{"compound": "Ru3AlB2", "space_group": "Pmm2, No. 25", "method": "r2SCAN", "bulk modulus [GPa]": 278}